Computed values

[r²SCAN] GaAs (F-43m), under a constant hydrostatic tension of 2 GPa, in tension along [100], other stresses relaxed, stress and strain counted from the hydrostatic state: transverse strain perpendicular to the loading direction and to [010] at 30% tensile strain = -4.0 %, transverse strain perpendicular to the loading direction and to [010] at 32.5% tensile strain = -4.2 %, transverse strain perpendicular to the loading direction and to [010] at 35% tensile strain = -4.6 %, transverse strain perpendicular to the loading direction and to [010] at 37.5% tensile strain = -5.5 %
[rev-vdW-DF2] Cl in place of one Co atom 3.0 Å below the Co/Si-terminated CoSi(100) surface, Cl relaxes off the site (remark: this method missed its lab check on pure metals; the clean slab may be magnetic): substitutional defect formation energy E_f (Cl source: gaseous HCl − ½ H2, Co sink: ferromagnetic solid Co) = 5.07 eV
[LDA] TiO2 (anatase, 8 f.u.) with Mg on 1 of the Ti sites and 2 H in interstitial positions, lowest arrangement found, stress-free, space group P1, the ideal anatase cell's axes a ≤ b, single domain at 0 K and fixed strain (remark: the same calculation in r2SCAN+rVV10 missed its lab check): relative permittivity ε_r in the b direction from the D–E chord between ±1 MV/cm = 45.8, polarization change ΔP along b under a field of 1 MV/cm applied in the stiffer sense = 3.92 μC/cm2, b-axis energy storage density (ESD) at 1 MV/cm in the stiffer sense = 1.93 J/cm³, ΔP_b from 0 to 1 MV/cm (E ∥ b, softer sense) = 4.02 μC/cm2, energy stored per unit volume in a 1 MV/cm field along the softer of the ±b directions = 2.00 J/cm³
[r²SCAN] amorphous In-Ga-Zn-O (In:Ga:Zn = 1:3:2), O atom (bonded to 1 In, 1 Ga and 1 Zn; 3.62 Å from the defect) at an O vacancy holding one H (charge -1; as H on metal; the missing O was bonded to 3 Ga and 1 Zn; nearest metals Ga at 2.0 Å, Ga at 2.2 Å, Ga at 2.4 Å, Zn at 2.4 Å and Ga at 3.0 Å) (remark: such values missed their lab check; a learned potential made the glass; it may ionize in a larger cell; metals trap two of the electrons, and in HSE06 such forms are almost never as stable as charge +1; includes a lasting rearrangement of the glass): electric quadrupole coupling constant C_Q of the O-17 nucleus = 5.04 MHz, asymmetry parameter η of the electric field gradient tensor = 0.61
[PBE0-D3(BJ)//ωB97X-D3(BJ)] gas-phase electron-impact dissociative ionization e + PH2Cl → PH2⁺ + Cl + 2e (remark: not checked against measurements): minimum energy thermochemically required for the reaction at 0 K = 13.30 eV
[r2SCAN+rVV10] SiI4 adsorbed on Si(100)-(2×1), with one OH and one H on each dimer, and every OH on the same side of the row, coverage 0.85 per nm², intact: deformation energy of the surface = 0.07 eV, ΔE_def of the adsorbate = 0.01 eV, adsorbate-surface interaction energy relative to the deformed fragments = -0.71 eV, nonlocal dispersion contribution to the adsorption energy = -0.41 eV, ΔZPVE upon adsorption = 0.01 eV, ω_max of the adsorbate (harmonic) = 404 1/cm
[ωB97M-V/SMD//B3LYP-D4 with no outer waters] [Si(C6H5O3)(OH)3] species in an aqueous medium, tetrahedral, singlet, ligand bound by 1 phenolic O; ligand, in any protonation state: maltolate: q_IAO(Si) = 1.94 e, intrinsic atomic orbital charge on the maltolate ligand = -0.45 e, average OH ligand charge (IAO) = -0.50 e, max q_IAO(H) = 0.424 e
[B3LYP-D4/C-PCM] the aqueous cleavage of the Si-O bond of Si(CH3)3-OSi(OH)3 (a cluster model of a silylated oxide or low-k film) by water (helped by H3PO4), 3 further explicit waters, etchant at 1 mol/L, direct path with no adduct (remark: this method missed its lab check): Gibbs free energy increase at 25 °C between the two points that define the ωB97M-V barrier = 100.7 kJ mol⁻¹
[r2SCAN-D4//ωB97X-D3(BJ)] the reactant complex of the gas-phase reaction Hf(CH3O)3Cp + Si(O)(OSiH3)2 → Hf(OSi(OCH3)(OSiH3)2)(CH3O)2Cp, singlet; second reactant: a molecular model of a silanone, which is an Si=O; surface modeled: silica (remark: not checked against measurements): enthalpy change from the free reactants at 298 K = -200.8 kJ mol⁻¹
[ωB97M-V//r2SCAN+rVV10] a-HfO2 with a surface OH coverage of 6.7 per nm², reaction [C5H7O2]* + HfCp(NMe2)3 → NMe2* + [C5H7O2]Hf(C5H5)(NMe2)2* (HfCp(NMe2)3 = (cyclopentadienyl)tris(dimethylamido)hafnium) at a full inhibitor layer of acetylacetone (enol) (bound by Hacac + OH* → C5H7O2* + H2O; 3.3 per nm²), less one molecule per cell,, 1.19 nm² cell (remark: not checked against measurements; a higher saddle may lie on the way; from a constrained structure, not a true saddle; one patch of a glass that a learned potential made): transition-state energy relative to the separated reactants = 1.76 eV, barrier height measured from the adsorbed state = 2.59 eV
[harmonic transition-state theory on optB88-vdW//rev-vdW-DF2] reaction cyclo[CH(SiCl)CHCHCHCH]* → cyclo[CH(Si)CHCHCHCH]* + Cl* on Si/Ti-terminated C54-TiSi2(131) (axes a < b < c) (remark: the same calculation in rev-vdW-DF2 missed its lab check on barriers; the barrier may be too low, as DFT didn't follow the whole path): log10 of the rate constant of the forward reaction in s⁻¹ at 200 °C = 8.7, log10 of the rate constant of the forward reaction in s⁻¹ at 300 °C = 9.4, log10 of the rate constant of the forward reaction in s⁻¹ at 400 °C = 9.9, log10 of the site-normalized backward rate constant in s⁻¹ at unit coverages, 300 °C = -0.6
[HSE06 on r2SCAN geometries] amorphous InGaZnO4 with a low mass density of 4.75 g cm⁻³, O atom (bonded to 1 In, 1 Ga and 1 Zn; 3.53 Å from the defect) at an O vacancy holding one H (charge +1; as H on metal; the missing O was bonded to 1 In, 1 Ga and 1 Zn; nearest metals In at 2.0 Å, Zn at 2.0 Å, Ga at 3.4 Å, In at 3.6 Å and Zn at 4.1 Å) (remark: such values missed their lab check; a learned potential made the glass): electric quadrupole coupling constant C_Q of the O-17 nucleus = 5.49 MHz
[ωB97M-V//ωB97X-D3(BJ)] gaseous RuBr2(CO)2⁺, doublet, cation of: dibromodicarbonylruthenium (remark: a ground state's spin is unsure): electronic energy of the S = 3/2 state relative to the S = 1/2 state = 0.09 eV
[r2SCAN+rVV10] single Pt atom on freestanding 1H-WSe2 monolayer with two adjacent Se vacancies in the top Se layer, where it lands from above (remark: this method missed its lab check): atom height above the monolayer mid-plane = 1.73 Å
[r²SCAN] α-quartz silica, tin–germanium complex (Sn_Si–Ge_Si), charge 0 (remark: such values missed their lab check): initial-state chemical shift of the oxygen 1s binding energy for one atom 0.8 Å from the centre of the defect, referenced to the perfect lattice = 0.33 eV, initial-state chemical shift of the oxygen 1s binding energy for one atom 2.3 Å from the centre of the defect, referenced to the perfect lattice = 0.29 eV, initial-state chemical shift of the oxygen 1s binding energy for one atom 2.5 Å from the centre of the defect, referenced to the perfect lattice = 0.05 eV, initial-state chemical shift of the oxygen 1s binding energy for one atom 2.8 Å from the centre of the defect, referenced to the perfect lattice = 0.20 eV, O 1s binding energy shift from the defect-free crystal in the initial-state approximation, for one atom 3.0 Å from the defect centre (lower value of 2 site types at this distance) = 0.01 eV, initial-state O 1s core-level binding energy shift relative to the pristine crystal for an atom 3.0 Å from the defect center (higher value of 2 inequivalent site types at that distance) = 0.22 eV
[HSE06] near-interface oxygen vacancy in a-Al2O3/a-In3GaZn2O8, 5.2 Å into the amorphous Al2O3 from interface 2, at a site bonded to 3 Al, Fermi level at the VBM of amorphous In3GaZn2O8, against O2 molecules (remark: one site in one model; the defect moves or rebonds away from this site; a lower structure may be missing; not checked against measurements): E_f (q = +2) = -1.48 eV
[BEEF-vdW on rev-vdW-DF2 geometries] clean Cu2O(111) surface, ordered monolayer of the carboxylic acid C12H24O3 (R-COOH → RCOO* + H*, R = 11-hydroxyundecyl, H* on a surface anion), 3.23 molecules per nm², 1 per cell (remark: this kind of calculation missed its lab check; such changes were mostly too negative; a non-stoichiometric surface may be more stable; protons moved, so the layer isn't quite the equation's product; includes a rearrangement of the surface): coating-induced work function change Δφ from the vacuum level shift under flat-band conditions = -1.05 eV
[PBE0-D3(BJ) on r2SCAN+rVV10 geometries] amorphous SiBCN with 8% H (modelled as Si28B24N54C8H10), one Ne atom (remark: not checked against measurements; the glass is a bond-switching model): energy of solution at the energetically preferred site (w.r.t. the free gas, negative means bound, median of 5 model cells) = -0.09 eV
[PBEsol] the asymmetric 51.7° grain boundary (6 -8 5)/(2 0 -1) (Σ25) in L12 Al3Sc (remark: not checked against measurements): γ_GB = 1.07 J/m2
[a collision-limit estimate on ωB97M-V//PBE0-D3(BJ)] gas-phase reaction Sc(tfac)3 → Sc(tfac)2 + tfac, tfac: trifluoroacetylacetonato (remark: not checked against measurements; the functionals disagree widely): log₁₀ of the upper-bound high-pressure-limit rate coefficient in s⁻¹ at 200 °C = -33.1, log₁₀ of the upper-bound high-pressure-limit rate coefficient in s⁻¹ at 300 °C = -23.6, log₁₀ of the upper-bound high-pressure-limit rate coefficient in s⁻¹ at 400 °C = -16.9
[ωB97M-V//ωB97X-D3(BJ)] ion-pair production in the gas phase (e + BF(OH) → BF⁺ + OH⁻ + e) (remark: not checked against measurements): minimum energy thermochemically required for the reaction at 0 K = 13.29 eV
[r2SCAN ΔSCF] amorphous-phase Ga2O3, Ga atom (with a share of the trapped electrons; neighbours O at 1.89, 1.91 and 1.93 Å; nearest metal Ga at 2.37 Å; 3.17 Å from the defect) at interstitial H (charge -1; as a hydroxyl; nearest metals Ga at 2.4 Å, Ga at 2.7 Å, Ga at 2.8 Å, Ga at 2.9 Å and Ga at 3.1 Å) (remark: not checked against measurements; a learned potential made the glass; metals trap two of the electrons, and in HSE06 such forms are almost never as stable as charge +1; without the cell's charged background, about 0.2 eV higher per unit of positive charge): ΔBE(Ga 2p) relative to the Ga mean in the defect-free film = -0.63 eV
[HSE06] interstitial C near the SiO2/4H-SiC interfaces on both polar faces, 0.9 Å into the amorphous SiO2 from interface 2, the C face, (000-1), of 4H-SiC against SiO2, bonded to 2 O + 1 Si at charge +1, bonded to 2 O + 2 Si at charge -2 (remark: one site in one model; the defect moves or rebonds away from this site; this method missed its lab check): A_iso(C-13) at the site of maximum spin density, q = +1 = 70.4 MHz
[ωB97M-V//PBE0-D3(BJ)] gas-phase reaction [WEt5]2 → 2 WEt5 (remark: not checked against measurements; spin-contaminated; a ground state's spin is unsure; the dimer is a loose pair): reaction enthalpy for dissociation at 298 K = 26.9 kJ mol⁻¹, Gibbs free energy change of the reaction at 298 K and 1 bar = -47 kJ mol⁻¹, Gibbs free energy change of the reaction at 500 K and 1 bar = -99 kJ mol⁻¹, Gibbs free energy change of the reaction at 700 K and 1 bar = -149 kJ mol⁻¹
[transition-state theory on HSE06-D3(BJ)//r2SCAN+rVV10] a-Si3N4 with 4.3 NH2/nm² and 4.3 NH/nm², reaction NH2* + benzaldehyde → N=C7H6* + H2O, 1.16 nm² cell, gas at 10 Pa (remark: r2SCAN+rVV10 missed its lab check on sticking probabilities; its edge-sharing tetrahedra may be unusually reactive; one patch of a glass that a learned potential made; the saddle may be that of another motion; the slab has a lower form; with estimated vibrations): log10 of the surface reaction rate constant relative to the adsorbed state, k in s⁻¹, T = 250 °C = -6.2
[PBE0-D3(BJ)//ωB97X-D3(BJ)] reaction ReO2Br(g) + e⁻ → ReO2⁻(g) + Br(g) (remark: not checked against measurements): minimum energy thermochemically required for the reaction at 0 K = 1.71 eV
[ωB97M-V/SMD//B3LYP-D4] the third intermediate in the aqueous cleavage of the Si-N bond of SiF3-NH2 (a cluster model of silicon nitride) by water, 3 further explicit waters, in pure water, associative path; at this point: adduct: WBI of the Si–N bond to the leaving group = 0.44, IAO charge on the central Si atom = 2.02 e, IAO charge on the leaving N = -0.78 e, new-bond Si–O Wiberg index = 0.75
[r²SCAN] 4H-silicon carbide (P6_3mc), diffusion of interstitial lithium, path: the lowest for long-range travel within one plane, charge +1 (remark: not checked against measurements): migration barrier = 2.01 eV
[HSE06-D3//r2SCAN+rVV10] O2 adsorbed on fluorinated rutile SnO2(110), with 4.7 terminal F and 4.7 bridging F per nm², coverage 0.78 per nm², intact (remark: not checked against measurements; the gap nearly closes, so it's sensitive to the cell and method; depends on the slab's thickness): adsorption energy (negative if bound) = -0.11 eV
[r2SCAN-D4//PBE0-D3(BJ)] gas-phase reaction SiH3(NSi2H6) + HF → SiH3F + disilazane, NSi2H6: disilylamido (remark: not checked against measurements; the barrier from the reactants' complex may be much higher): ΔH^‡ at 298 K for one step, referenced to isolated reactants = 45.9 kJ mol⁻¹
[PBE0-D3(BJ) on r2SCAN+rVV10 geometries] vitreous Ta2O5, reaction Ta-O + NH3 → Ta-NH2 + H-O of one molecule with one Ta-O bond, at one 2.02 Å bond picked as typical, with the attacked Ta bonded to 6 O, and the leaving O to 2 Ta at an angle of 167° to the bond (remark: a learned potential made the glass): computed E_g (Γ point, unreacted cell without the molecule) = 5.48 eV, computed reactant-state energy gap of the cell at the Gamma point (molecule alongside) = 5.47 eV
[PBEsol + dilute-defect thermodynamics] dinickel silicide (Ni2Si) (Pnma), silicon antisite on the nickel site (Si_Ni), the 4c Ni site whose nearest neighbor is Si at 2.29 Å (remark: not checked against measurements): effective E_f of the defect in stoichiometric material at low T = 2.59 eV